Relaxed structures from a DFT study of interstitial Ar at the 30° Shockley partial in Si (Fd-3m)

They can include metastable forms and reference structures, such as a clean host or a free molecule. Learned potentials proposed many of the starting structures, and made any amorphous part.

The defect in the perfect supercell (ArSi576, charge +1, net moment 1 μB), relaxed in r2SCAN:
577
Lattice="20.0042 -18.8602 0 20.0042 18.8602 0 0 0 15.3993" pbc="T T T"
Si 20.005 -16.495 0.003
Si 22.228 -15.718 0.003
Si 22.227 -13.359 0.003
Si 15.564 -13.332 0.003
Si 17.79 -12.558 0.002
Si 24.45 -12.581 0.002
Si 11.112 -10.2 0.001
Si 17.788 -10.204 0.001
Si 24.45 -10.22 0.004
Si 13.337 -9.421 0.001
Si 20.013 -9.427 0.001
Si 26.674 -9.445 0.001
Si 13.337 -7.067 0.001
Si 20.013 -7.072 0
Si 26.686 -7.079 -0.002
Si 8.885 -6.285 0.001
Si 15.562 -6.287 0.001
Si 22.237 -6.287 0.001
Si 28.92 -6.307 0.004
Si 8.885 -3.931 0.001
Si 15.562 -3.933 0.001
Si 22.233 -3.93 0.002
Si 35.529 -3.909 0.005
Si 11.11 -3.151 0.001
Si 17.787 -3.152 0.001
Si 4.434 -3.147 0
Si 24.454 -3.14 0.004
Si 4.437 -0.792 0.001
Si 11.111 -0.797 0.001
Si 17.787 -0.798 0.001
Si 24.451 -0.783 0
Si 37.786 -0.772 0.003
Si 31.103 -0.664 0.025
Si 0.002 0.005 0.004
Si 6.661 -0.013 0.001
Si 13.336 -0.017 0.001
Si 20.008 -0.006 0.001
Si 26.67 0.014 0.003
Si 33.355 0.068 0.017
Si 6.66 2.341 0.001
Si 13.337 2.337 0.002
Si 20.006 2.351 0
Si 26.67 2.372 0.001
Si 33.343 2.416 0.009
Si 8.885 3.116 0.003
Si 15.564 3.11 0.003
Si 22.226 3.142 0
Si 28.884 3.178 0.006
Si 35.574 3.177 0.005
Si 8.881 5.468 0.003
Si 15.568 5.46 0.008
Si 22.225 5.5 0
Si 28.889 5.53 0.002
Si 11.109 6.237 0.007
Si 17.781 6.27 0.002
Si 24.445 6.291 0
Si 31.115 6.306 0.002
Si 11.107 8.588 0.011
Si 17.779 8.629 0.003
Si 24.444 8.647 0
Si 19.998 9.424 0
Si 26.665 9.438 0
Si 19.994 11.782 0.002
Si 26.664 11.793 0.001
Si 22.216 12.571 0.001
Si 22.215 14.927 0.001
Si 31.059 -3.023 0.109
Si 13.365 9.291 0.052
Si 13.371 11.631 0.079
Si 18.896 -15.708 1.927
Si 18.895 -13.352 1.927
Si 25.559 -13.369 1.927
Si 14.45 -12.555 1.928
Si 21.118 -12.572 1.927
Si 14.45 -10.202 1.927
Si 21.118 -10.216 1.927
Si 27.781 -10.232 1.926
Si 9.998 -9.42 1.926
Si 16.675 -9.424 1.926
Si 23.34 -9.434 1.928
Si 9.998 -7.066 1.926
Si 16.675 -7.07 1.926
Si 23.346 -7.076 1.925
Si 30.003 -7.097 1.937
Si 12.223 -6.286 1.926
Si 18.901 -6.291 1.925
Si 25.57 -6.293 1.925
Si 32.217 -6.306 1.914
Si 5.546 -3.929 1.925
Si 12.224 -3.932 1.926
Si 18.901 -3.937 1.924
Si 25.567 -3.934 1.925
Si 32.25 -3.932 1.935
Si 14.449 -3.152 1.926
Si 7.771 -3.148 1.925
Si 21.122 -3.147 1.927
Si 27.791 -3.146 1.927
Si 34.455 -3.121 1.941
Si 1.109 -0.785 1.928
Si 7.774 -0.794 1.926
Si 14.45 -0.798 1.926
Si 21.12 -0.79 1.925
Si 27.785 -0.781 1.922
Si 34.454 -0.762 1.932
Si 3.331 -0.002 1.927
Si 9.998 -0.016 1.927
Si 16.675 -0.019 1.926
Si 23.341 0.001 1.926
Si 36.678 0.016 1.928
Si 9.999 2.338 1.928
Si 16.676 2.335 1.928
Si 3.332 2.354 1.927
Si 23.339 2.358 1.925
Si 29.998 2.413 1.938
Si 36.676 2.374 1.928
Si 5.555 3.135 1.926
Si 12.224 3.114 1.929
Si 18.894 3.133 1.926
Si 25.558 3.151 1.927
Si 32.227 3.179 1.936
Si 12.226 5.466 1.934
Si 18.894 5.491 1.927
Si 25.558 5.508 1.925
Si 32.228 5.531 1.93
Si 14.462 6.212 1.949
Si 7.778 6.27 1.926
Si 21.113 6.283 1.925
Si 27.777 6.304 1.928
Si 21.11 8.641 1.925
Si 27.778 8.659 1.926
Si 10.002 9.402 1.928
Si 16.666 9.421 1.924
Si 23.331 9.431 1.925
Si 16.649 11.79 1.915
Si 23.328 11.788 1.926
Si 18.877 12.571 1.922
Si 25.55 12.577 1.924
Si 18.877 14.932 1.924
Si 21.103 15.717 1.923
Si 29.985 0.067 1.96
Si 14.477 8.55 1.973
Si 8.883 -6.283 3.85
Si 17.79 -3.158 3.849
Si 4.435 -3.144 3.85
Si 17.79 -0.806 3.846
Si 24.453 -0.787 3.85
Si 31.121 -0.778 3.847
Si 20.008 -0.008 3.85
Si 20.008 2.35 3.849
Si 26.671 2.364 3.85
Si 22.226 3.142 3.849
Si 22.226 5.5 3.849
Si 17.781 6.278 3.85
Si 24.445 6.292 3.849
Si 17.781 8.64 3.85
Si 24.444 8.649 3.849
Si 13.337 9.411 3.847
Si 26.663 9.445 3.847
Si 13.333 11.779 3.849
Si 19.991 11.786 3.849
Si 26.662 11.798 3.849
Si 15.55 12.573 3.849
Si 22.214 12.574 3.849
Si 22.215 14.931 3.85
Si 20.002 -18.857 3.851
Si 20.004 -16.5 3.851
Si 22.227 -15.717 3.851
Si 22.227 -13.361 3.851
Si 15.559 -13.348 3.851
Si 17.783 -12.568 3.851
Si 24.45 -12.579 3.851
Si 11.111 -10.2 3.851
Si 17.784 -10.212 3.851
Si 24.451 -10.222 3.851
Si 13.336 -9.422 3.851
Si 20.008 -9.431 3.852
Si 26.674 -9.439 3.851
Si 13.337 -7.068 3.851
Si 20.011 -7.075 3.85
Si 26.675 -7.081 3.853
Si 15.562 -6.289 3.851
Si 22.235 -6.29 3.851
Si 28.896 -6.296 3.857
Si 8.884 -3.929 3.85
Si 15.563 -3.935 3.85
Si 22.235 -3.933 3.851
Si 28.899 -3.937 3.853
Si 35.561 -3.928 3.861
Si 11.11 -3.15 3.851
Si 24.458 -3.145 3.853
Si 31.117 -3.145 3.859
Si 4.44 -0.788 3.851
Si 11.112 -0.796 3.851
Si 37.784 -0.78 3.852
Si 6.664 -0.006 3.851
Si 13.337 -0.018 3.851
Si 26.674 0.003 3.851
Si 33.339 0.017 3.855
Si 13.339 2.336 3.853
Si 6.666 2.35 3.851
Si 33.34 2.376 3.852
Si 8.89 3.13 3.851
Si 15.567 3.105 3.86
Si 28.885 3.173 3.862
Si 35.563 3.156 3.852
Si 8.89 5.487 3.851
Si 15.572 5.455 3.868
Si 28.889 5.528 3.855
Si 11.115 6.267 3.852
Si 31.113 6.307 3.853
Si 11.116 8.625 3.853
Si 20.001 9.428 3.851
Si 17.776 15.721 3.854
Si 18.893 -15.712 5.775
Si 18.894 -13.355 5.775
Si 25.561 -13.366 5.775
Si 14.447 -12.563 5.775
Si 21.117 -12.574 5.775
Si 14.448 -10.207 5.775
Si 21.119 -10.217 5.776
Si 27.785 -10.227 5.776
Si 9.996 -9.416 5.774
Si 16.672 -9.427 5.775
Si 23.342 -9.434 5.776
Si 9.997 -7.064 5.774
Si 16.675 -7.072 5.775
Si 23.344 -7.076 5.777
Si 30.009 -7.085 5.78
Si 12.223 -6.286 5.775
Si 18.901 -6.292 5.776
Si 25.566 -6.292 5.779
Si 32.229 -6.297 5.784
Si 5.545 -3.928 5.776
Si 12.224 -3.933 5.775
Si 18.902 -3.937 5.776
Si 25.568 -3.933 5.778
Si 32.23 -3.934 5.791
Si 14.449 -3.155 5.775
Si 7.771 -3.146 5.775
Si 21.125 -3.148 5.777
Si 27.789 -3.144 5.78
Si 34.446 -3.136 5.783
Si 1.107 -0.785 5.776
Si 7.776 -0.791 5.775
Si 14.451 -0.802 5.774
Si 21.12 -0.792 5.774
Si 27.786 -0.784 5.775
Si 34.451 -0.777 5.777
Si 3.33 -0.001 5.776
Si 10 -0.011 5.775
Si 16.68 -0.033 5.772
Si 23.34 -0.001 5.773
Si 30.006 0.007 5.77
Si 36.673 0.008 5.776
Si 10.001 2.345 5.775
Si 16.686 2.314 5.77
Si 3.332 2.355 5.775
Si 23.337 2.357 5.773
Si 30.006 2.371 5.773
Si 36.674 2.366 5.775
Si 5.555 3.137 5.775
Si 12.226 3.124 5.774
Si 18.896 3.133 5.773
Si 25.556 3.149 5.772
Si 32.226 3.161 5.774
Si 12.227 5.481 5.774
Si 18.897 5.494 5.772
Si 25.556 5.508 5.773
Si 32.227 5.518 5.774
Si 7.78 6.276 5.775
Si 14.448 6.267 5.773
Si 21.116 6.284 5.774
Si 27.77 6.319 5.768
Si 14.446 8.632 5.772
Si 21.115 8.642 5.773
Si 27.774 8.669 5.771
Si 10.004 9.416 5.777
Si 16.666 9.424 5.775
Si 23.334 9.433 5.774
Si 16.662 11.783 5.777
Si 23.326 11.79 5.775
Si 18.883 12.573 5.777
Si 25.549 12.578 5.775
Si 18.885 14.931 5.779
Si 21.107 15.717 5.777
Si 20.002 -18.857 7.7
Si 20.004 -16.5 7.7
Si 22.227 -15.717 7.7
Si 22.227 -13.361 7.7
Si 15.56 -13.347 7.699
Si 17.784 -12.567 7.699
Si 24.45 -12.578 7.7
Si 11.111 -10.198 7.697
Si 17.785 -10.211 7.7
Si 24.452 -10.221 7.701
Si 13.336 -9.42 7.698
Si 20.009 -9.43 7.7
Si 26.675 -9.439 7.701
Si 13.337 -7.067 7.699
Si 20.012 -7.074 7.702
Si 26.677 -7.081 7.704
Si 8.884 -6.284 7.7
Si 15.562 -6.288 7.7
Si 22.237 -6.289 7.703
Si 28.899 -6.295 7.705
Si 8.884 -3.93 7.699
Si 15.563 -3.934 7.7
Si 22.237 -3.932 7.703
Si 28.9 -3.935 7.708
Si 35.558 -3.929 7.705
Si 11.11 -3.152 7.699
Si 17.789 -3.156 7.701
Si 4.434 -3.144 7.702
Si 24.461 -3.143 7.704
Si 31.118 -3.145 7.726
Si 4.44 -0.788 7.7
Si 11.112 -0.798 7.698
Si 17.79 -0.803 7.701
Si 24.45 -0.785 7.698
Si 31.12 -0.775 7.696
Si 37.783 -0.781 7.7
Si 6.664 -0.007 7.7
Si 13.337 -0.02 7.697
Si 20.009 -0.007 7.699
Si 26.669 0.007 7.695
Si 33.338 0.019 7.697
Si 6.665 2.35 7.699
Si 13.339 2.333 7.694
Si 20.007 2.35 7.698
Si 26.669 2.368 7.696
Si 33.34 2.378 7.697
Si 8.889 3.13 7.699
Si 15.57 3.094 7.683
Si 22.227 3.142 7.699
Si 28.877 3.194 7.672
Si 35.564 3.156 7.699
Si 15.578 5.44 7.669
Si 8.89 5.487 7.7
Si 22.226 5.5 7.699
Si 28.884 5.542 7.685
Si 11.115 6.265 7.698
Si 17.783 6.274 7.696
Si 24.445 6.291 7.698
Si 31.113 6.31 7.693
Si 11.116 8.623 7.699
Si 17.785 8.636 7.696
Si 24.444 8.648 7.699
Si 13.336 9.409 7.699
Si 20.003 9.426 7.697
Si 26.664 9.441 7.7
Si 13.334 11.781 7.719
Si 19.991 11.785 7.702
Si 26.663 11.795 7.7
Si 15.551 12.572 7.706
Si 22.214 12.573 7.702
Si 22.213 14.93 7.704
Si 17.774 15.721 7.704
Si 14.494 8.514 9.545
Si 18.896 -15.708 9.623
Si 18.895 -13.351 9.624
Si 25.559 -13.369 9.624
Si 14.451 -12.552 9.62
Si 21.119 -12.571 9.624
Si 14.45 -10.199 9.623
Si 21.119 -10.214 9.624
Si 27.783 -10.232 9.626
Si 9.998 -9.42 9.623
Si 16.675 -9.422 9.624
Si 23.342 -9.432 9.624
Si 9.998 -7.066 9.624
Si 16.676 -7.068 9.625
Si 23.349 -7.074 9.629
Si 30.009 -7.097 9.625
Si 12.223 -6.286 9.624
Si 18.901 -6.289 9.626
Si 25.576 -6.289 9.632
Si 5.547 -3.93 9.625
Si 12.224 -3.932 9.624
Si 18.901 -3.935 9.626
Si 25.574 -3.929 9.632
Si 14.449 -3.152 9.624
Si 7.771 -3.15 9.625
Si 21.122 -3.146 9.625
Si 27.8 -3.138 9.634
Si 34.449 -3.12 9.627
Si 1.108 -0.787 9.624
Si 7.773 -0.796 9.624
Si 14.45 -0.798 9.624
Si 21.12 -0.789 9.624
Si 27.782 -0.771 9.622
Si 34.453 -0.76 9.622
Si 3.331 -0.003 9.624
Si 9.998 -0.018 9.623
Si 16.675 -0.019 9.623
Si 23.34 0.002 9.623
Si 36.676 0.016 9.624
Si 29.967 0.112 9.55
Si 9.998 2.335 9.621
Si 16.676 2.335 9.62
Si 3.331 2.354 9.624
Si 23.338 2.359 9.623
Si 29.988 2.446 9.591
Si 36.677 2.374 9.623
Si 5.554 3.134 9.624
Si 12.223 3.109 9.619
Si 18.895 3.132 9.623
Si 25.558 3.152 9.621
Si 32.226 3.186 9.61
Si 12.226 5.46 9.614
Si 18.894 5.489 9.622
Si 25.558 5.509 9.623
Si 32.229 5.536 9.618
Si 14.47 6.184 9.587
Si 7.778 6.27 9.625
Si 21.113 6.283 9.623
Si 27.776 6.305 9.62
Si 21.111 8.64 9.624
Si 27.778 8.659 9.623
Si 10.003 9.401 9.625
Si 16.67 9.412 9.621
Si 23.332 9.43 9.624
Si 16.65 11.783 9.635
Si 23.328 11.787 9.625
Si 18.876 12.568 9.631
Si 25.551 12.575 9.625
Si 18.872 14.928 9.633
Si 21.099 15.715 9.631
Si 32.225 -6.316 9.666
Si 32.238 -3.918 9.671
Si 13.395 11.497 11.446
Si 20.004 -16.497 11.548
Si 22.228 -15.718 11.548
Si 22.228 -13.358 11.548
Si 15.566 -13.326 11.546
Si 17.792 -12.555 11.548
Si 24.452 -12.579 11.549
Si 11.111 -10.2 11.549
Si 17.789 -10.202 11.549
Si 24.453 -10.217 11.547
Si 13.337 -9.421 11.549
Si 20.013 -9.425 11.55
Si 13.337 -7.067 11.549
Si 8.885 -6.285 11.55
Si 15.562 -6.287 11.55
Si 8.885 -3.931 11.55
Si 15.562 -3.933 11.55
Si 11.11 -3.151 11.55
Si 17.787 -3.152 11.55
Si 31.049 -2.884 11.464
Si 4.436 -0.794 11.55
Si 11.111 -0.797 11.549
Si 17.787 -0.798 11.549
Si 24.452 -0.782 11.549
Si 37.784 -0.777 11.547
Si 31.079 -0.569 11.477
Si 0 0.002 11.547
Si 6.66 -0.015 11.549
Si 13.336 -0.017 11.549
Si 20.007 -0.006 11.549
Si 26.67 0.016 11.545
Si 33.352 0.083 11.529
Si 6.658 2.338 11.549
Si 13.337 2.337 11.548
Si 20.006 2.351 11.549
Si 26.669 2.373 11.547
Si 33.347 2.427 11.538
Si 8.883 3.111 11.547
Si 15.564 3.11 11.548
Si 22.226 3.142 11.549
Si 28.885 3.178 11.542
Si 35.578 3.184 11.544
Si 8.877 5.461 11.546
Si 15.568 5.461 11.543
Si 22.225 5.5 11.549
Si 28.889 5.53 11.547
Si 11.104 6.224 11.542
Si 17.782 6.269 11.547
Si 24.445 6.291 11.549
Si 31.115 6.306 11.547
Si 11.103 8.571 11.539
Si 17.78 8.627 11.547
Si 24.444 8.647 11.549
Si 13.382 9.191 11.469
Si 19.999 9.423 11.549
Si 26.665 9.438 11.549
Si 26.664 11.793 11.549
Si 26.678 -9.438 11.55
Si 20.014 -7.07 11.551
Si 26.697 -7.069 11.559
Si 22.237 -6.286 11.551
Si 28.935 -6.291 11.558
Si 22.233 -3.929 11.55
Si 28.914 -3.909 11.578
Si 35.515 -3.919 11.565
Si 4.434 -3.149 11.55
Si 24.455 -3.14 11.55
Si 19.994 11.781 11.551
Si 15.521 12.544 11.574
Si 22.216 12.57 11.55
Si 22.214 14.927 11.551
Si 17.753 15.714 11.563
Ar 32.453 -5.135 13.043
Si 18.926 -15.671 13.475
Si 25.534 -13.4 13.475
Si 18.912 -13.324 13.474
Si 14.451 -12.555 13.475
Si 21.133 -12.556 13.475
Si 27.723 -10.31 13.474
Si 14.45 -10.201 13.475
Si 21.128 -10.204 13.475
Si 9.998 -9.421 13.474
Si 16.675 -9.423 13.475
Si 23.35 -9.426 13.475
Si 29.924 -7.236 13.482
Si 9.998 -7.066 13.475
Si 16.675 -7.069 13.475
Si 23.351 -7.07 13.475
Si 12.223 -6.286 13.475
Si 18.9 -6.288 13.475
Si 25.576 -6.285 13.477
Si 5.547 -3.931 13.475
Si 12.224 -3.932 13.475
Si 18.899 -3.933 13.475
Si 25.56 -3.927 13.477
Si 14.449 -3.152 13.475
Si 7.772 -3.149 13.475
Si 21.122 -3.145 13.476
Si 27.775 -3.121 13.477
Si 32.209 -2.859 13.514
Si 34.559 -2.892 13.493
Si 1.1 -0.792 13.475
Si 7.773 -0.795 13.475
Si 14.449 -0.798 13.475
Si 21.119 -0.789 13.475
Si 27.779 -0.763 13.474
Si 34.531 -0.575 13.473
Si 3.322 -0.012 13.475
Si 9.998 -0.016 13.475
Si 16.675 -0.019 13.474
Si 23.34 0.002 13.474
Si 29.985 0.069 13.469
Si 36.755 0.109 13.473
Si 3.319 2.341 13.475
Si 9.998 2.338 13.475
Si 16.676 2.335 13.474
Si 23.338 2.359 13.474
Si 29.998 2.417 13.476
Si 36.711 2.443 13.474
Si 5.54 3.111 13.475
Si 12.223 3.115 13.475
Si 18.894 3.133 13.474
Si 25.558 3.152 13.474
Si 32.229 3.178 13.474
Si 12.224 5.468 13.475
Si 18.893 5.49 13.475
Si 25.558 5.509 13.474
Si 32.229 5.531 13.474
Si 7.748 6.213 13.475
Si 14.457 6.225 13.478
Si 21.113 6.282 13.474
Si 27.776 6.305 13.474
Si 14.461 8.572 13.477
Si 21.111 8.64 13.475
Si 27.778 8.659 13.474
Si 9.939 9.286 13.475
Si 16.667 9.402 13.474
Si 23.332 9.43 13.474
Si 12.217 11.198 13.493
Si 16.666 11.763 13.475
Si 23.329 11.786 13.475
Si 18.882 12.566 13.476
Si 25.551 12.574 13.475
Si 18.877 14.924 13.477
Si 21.101 15.712 13.476
Si 28.887 -3.933 15.383
Si 15.533 12.569 15.374
Si 17.763 15.722 15.394
